DFT results

formula	case	theory	remark	result
product complex of the gas-phase protolysis RhCp(CO)2 + PH3 → Rh(PH2)(CO)2 + CpH	spin singlet	r²SCAN-D4//ωB97X-D3(BJ)	not checked against measurements	relative enthalpy at 298 K (vs. separated reactants) 34.5 kJ/mol
outward diffusion of O at the Al/Ir-terminated IrAl(110) surface	the most weakly bound atom of an adsorbed layer of 9.8 O atoms/nm² (5 per cell), with the others left on the surface, from its most stable site 2.15 to 4.3 Å deep to that up to 2.15 Å deep	BEEF-vdW on rescaled rev-vdW-DF2 geometries	not checked against measurements; a whole plane shifted sideways, so it may depend on the slab's size; metastable, as a structure with a displaced host atom lies lower; a lower minimum on the inner side makes the barrier from there higher; the saddle leads to a state with a displaced host atom; not the effective barrier, as the route passes a lower minimum that would trap the atom	E_TS − E_IS without zero-point energy 0.64 eV